Simulation summary

formula & symmetry & case & functional & remark & result \\
\hline
BaCd2 & Imma & La substituting for Ba, 1 in 8 & r²SCAN+SOC & doubtful: it includes the strain energy of another functional's geometry & energy of substitution 0.09 eV \\
ThCr2Si2-type Co$_2$SrSi$_2$ & - & - & GAM & doubtful: it relaxed to a cell whose proportions differ from the given one's by over 8% & N(E) within ~0.4 eV of E$_F$ 0.662 states/eV per atom \\
CsCuBr3 & I4/mmm & (100) surface, 14.6 Å film & r2SCAN & - & ionization potential 6.27 eV \\
CrB-type AlZr & - & Ta$_{Zr}$ defect, 1 out of 12 & r2SCAN & - & N(E) within ~0.4 eV of E$_F$ 0.630 states/eV per atom \\
ScBN$_2$ & #156 & - & MACE-MPA-0 (machine-learned potential) & - & average volume per atom 10.0 Å³ per atom \\
BiCsSTe & #160 & neutral Va$_{S}$ defect, 28-atom host supercell & r²SCAN0 & - & theoretical HOMO-LUMO gap 1.805 eV \\
Zn$_5$NiSc$_6$ & #65 & neutral Va$_{Sc}$ defect (next to 1 Ni, 6 Sc and 7 Zn), 36-atom host supercell & r2SCAN & - & mean outward relaxation of the nearest neighbours around the defect -0.073 angstrom; maximum host-atom displacement 0.331 angstrom \\
MoWSTe$_3$ & #11 & - & LDA & - & orientationally averaged effective hole mass (harmonic average) 2.116 m₀ \\
KNaCu2Te2 & P-3m1 & Bi substituting for Te, 1 in 8 & BEEF-vdW & doubtful & net spin magnetization integrated over the cell 0.481 Bohr magnetons; largest local spin magnetic moment μ$_{spin}$ 0.079 Bohr magnetons \\
Hf8C3N3 & P-1 & neutral Hf vacancy (site 2 of 5), 28-atom cell, from the pure elements & PET-MAD-S 1.6 (machine-learned potential) & - & E$_{form}$ 3.89 eV \\
CaRbCsCl$_4$ (100) surface & #107 & 10.6 Å thick film & r2SCAN & - & avg. NN distance r$_{NN}$ 2.877 angstrom; z$_{max}$ − z$_{min}$ of the slab's atomic positions 8.405 angstrom; minimum atomic pair distance r$_{min}$ 2.664 angstrom \\
AuIr$_2$LuY$_2$Mg$_3$ & #38 & - & LDA & - & N(E) within ~0.4 eV of E$_F$ 0.604 states/eV per atom \\
Ra2YOsO6 & Fm-3m & Cs substituting for Ra, 1 in 8 & PBEsol & not the ground state & energy of substitution 2.59 eV \\
RuBa$_3$N$_3$ & #176 & - & r2SCAN & - & N(E) within ~0.4 eV of E$_F$ 0.721 states/eV per atom \\
In$_2$Sc$_3$Y$_3$N$_8$ & #10 & - & PBEsol & - & orientationally averaged effective hole mass (harmonic average) 0.406 m₀ \\
Ta$_2$MnF$_{12}$ & #2 & - & LDA & doubtful & m$_e$* 3.27 m₀ \\
Pd$_8$Si$_2$S & #2 & neutral Pd$_{Si}$ defect, 33-atom host supercell & r2SCAN & - & mean outward relaxation of the nearest neighbours around the defect 0.184 angstrom; maximum host-atom displacement 0.825 angstrom \\
Al$_2$AgV (110) surface & #123 & 7.8 Å thick film & r2SCAN & - & surface formation energy 1.59 J/m2 \\
Sn$_2$In$_6$Mg (11$\bar{2}$0) surface & #164 & 5.2 Å thick film & r2SCAN & - & E$_{vac}$ − E$_F$ 4.30 eV \\
PtRh$_2$ (0001) surface & #164 & 6.6 Å thick film & HSE03+SOC & doubtful: it includes the strain energy of another functional's geometry & surface formation energy 2.43 J/m2 \\
La$_3$Sb & #221 & Ge$_{Sb}$ defect, 1 out of 8 & SG4 & doubtful: it includes the strain energy of another functional's geometry & energy of substitution 0.97 eV \\
PdIrHf$_2$ & #63 & - & PET-OMat-S (machine-learned potential) & - & average volume per atom 18.5 Å³ per atom \\
Ni$_2$Pt$_5$Co$_2$Fe (110) surface & #10 & 9.2 Å thick film & PBEsol & - & E$_{vac}$ − E$_F$ 5.12 eV \\
FeNb$_8$ (001) surface & #69 & 20.5 Å thick film & MEAM (force field) & - & surface formation energy 2.27 J/m2 \\